[RPBE] face-centered cubic Ag, Va_{Ag}-Mn_{Ag} pair, in the most stable geometry along its diffusion pathway (remark: a rival form or path lies close; the same calculation in PBEsol missed its lab check): minimum principal component of the elastic dipole tensor (positive = expansive) = -3.4 eV, median of the three elastic dipole tensor eigenvalues (positive when the crystal tends to expand) = -3.2 eV, elastic dipole tensor, max. principal value (> 0 for expansion) = -3.2 eV
[HSE06 hybrid DFT] BN (F-43m), Agᵢ center, in the most stable geometry along its diffusion pathway (remark: not checked against measurements): lowest principal value of the force dipole tensor at defect charge q = 0 (positive when it dilates the crystal) = 44.1 eV, P_2 (q = 0), elastic dipole tensor eigenvalue with P_1 ≤ P_2 ≤ P_3 (positive for expansion) = 58.1 eV, maximum eigenvalue of the elastic dipole tensor P_ij for q = 0 (positive = expansive) = 79.0 eV
[r2SCAN meta-GGA] zinc-blende SiGe (F-43m), Sn on Ge's site next to a vacancy of Si, an ordered alloy, in its lowest form at each charge (remark: not checked against measurements): lowest principal value of the force dipole tensor at defect charge q = -1, Fermi level at the top of the valence band (positive when it dilates the crystal) = -18.8 eV, P_2 (principal elastic dipole components ordered P_1 ≤ P_2 ≤ P_3, positive = expansive), q = -1, E_F = E_VBM = -1.9 eV, highest elastic dipole principal value for the defect with charge -1, Fermi level at the top of the valence band (expansion positive) = 2.6 eV
[HSE06 hybrid DFT] m-HfO₂, Va_{O}-Ti_{Hf} pair, lowest-energy structure taken separately for each charge (remark: the supercell may bias an open shell's anisotropy; not checked against measurements): lowest principal value of the force dipole tensor at defect charge q = +1, Fermi level at the top of the valence band (positive when it dilates the crystal) = -9.3 eV, P_2 (principal elastic dipole components ordered P_1 ≤ P_2 ≤ P_3, positive = expansive), q = +1, E_F = E_VBM = -2.9 eV, highest elastic dipole principal value for the defect with charge +1, Fermi level at the top of the valence band (expansion positive) = -0.9 eV
[HSE06 hybrid DFT] HfSiO4 (I41/amd), B on Si's site next to N on O's site, in its lowest form at each charge (remark: the supercell may bias an open shell's anisotropy; not checked against measurements): lowest principal value of the force dipole tensor at defect charge q = -1, Fermi level at the top of the valence band (positive when it dilates the crystal) = -9.3 eV, P_2 (principal elastic dipole components ordered P_1 ≤ P_2 ≤ P_3, positive = expansive), q = -1, E_F = E_VBM = -7.1 eV, highest elastic dipole principal value for the defect with charge -1, Fermi level at the top of the valence band (expansion positive) = -2.6 eV
[r2SCAN meta-GGA] 4H-SiC (P63mc), C on Si's site next to P on Si's site, in its lowest form at each charge (remark: not checked against measurements): lowest principal value of the force dipole tensor at defect charge q = -1, Fermi level at the top of the valence band (positive when it dilates the crystal) = -17.9 eV, P_2 (principal elastic dipole components ordered P_1 ≤ P_2 ≤ P_3, positive = expansive), q = -1, E_F = E_VBM = -14.4 eV, highest elastic dipole principal value for the defect with charge -1, Fermi level at the top of the valence band (expansion positive) = 3.7 eV
[DD-r²SCAN] rutile GeO₂ (P4₂/mnm), Cd_{Ge} center, lowest-energy structure taken separately for each charge (remark: the supercell may bias an open shell's anisotropy; not checked against measurements): lowest principal value of the force dipole tensor at defect charge q = -1, Fermi level at the top of the valence band (positive when it dilates the crystal) = 15.4 eV, P_2 (principal elastic dipole components ordered P_1 ≤ P_2 ≤ P_3, positive = expansive), q = -1, E_F = E_VBM = 24.1 eV, highest elastic dipole principal value for the defect with charge -1, Fermi level at the top of the valence band (expansion positive) = 29.0 eV
[DD-r²SCAN] rhombohedral AlLaO₃ (R-3c), Va_{O}-N_{O} pair, lowest-energy structure taken separately for each charge (remark: rough, as the host's stress is far from linear; not checked against measurements): lowest principal value of the force dipole tensor at defect charge q = +1, Fermi level at the top of the valence band (positive when it dilates the crystal) = -3.5 eV, P_2 (principal elastic dipole components ordered P_1 ≤ P_2 ≤ P_3, positive = expansive), q = +1, E_F = E_VBM = 4.1 eV, highest elastic dipole principal value for the defect with charge +1, Fermi level at the top of the valence band (expansion positive) = 5.4 eV
[DFT (PBEsol)] cubic Y₂O₃ (Ia-3), Snᵢ center, in the most stable geometry along its diffusion pathway (remark: not checked against measurements): lowest principal value of the force dipole tensor at defect charge q = +4, Fermi level at the top of the valence band (positive when it dilates the crystal) = 13.5 eV, P_2 (principal elastic dipole components ordered P_1 ≤ P_2 ≤ P_3, positive = expansive), q = +4, E_F = E_VBM = 13.5 eV, highest elastic dipole principal value for the defect with charge +4, Fermi level at the top of the valence band (expansion positive) = 15.6 eV
[DD-r²SCAN] beta-Ga₂O₃, Sn_{Ga}-Fe_{Ga} pair, lowest-energy structure taken separately for each charge (remark: the supercell may bias an open shell's anisotropy; not checked against measurements): lowest principal value of the force dipole tensor at defect charge q = +1, Fermi level at the top of the valence band (positive when it dilates the crystal) = 8.7 eV, P_2 (principal elastic dipole components ordered P_1 ≤ P_2 ≤ P_3, positive = expansive), q = +1, E_F = E_VBM = 10.7 eV, highest elastic dipole principal value for the defect with charge +1, Fermi level at the top of the valence band (expansion positive) = 10.9 eV
[HSE06 hybrid DFT] wurtzite BeO (P6₃mc), Znᵢ center, in the most stable geometry along its diffusion pathway (remark: a rival form or path lies close; not checked against measurements): lowest principal value of the force dipole tensor at defect charge q = 0 (positive when it dilates the crystal) = 20.9 eV, P_2 (q = 0), elastic dipole tensor eigenvalue with P_1 ≤ P_2 ≤ P_3 (positive for expansion) = 25.1 eV, maximum eigenvalue of the elastic dipole tensor P_ij for q = 0 (positive = expansive) = 44.0 eV
[RPBE] hcp Co (P6₃/mmc), Va_{Co}-Pd_{Co} pair, in the most stable geometry along its diffusion pathway (remark: a rival form or path lies close; this method missed its lab check): minimum principal component of the elastic dipole tensor (positive = expansive) = 0.7 eV, median of the three elastic dipole tensor eigenvalues (positive when the crystal tends to expand) = 2.3 eV, elastic dipole tensor, max. principal value (> 0 for expansion) = 4.6 eV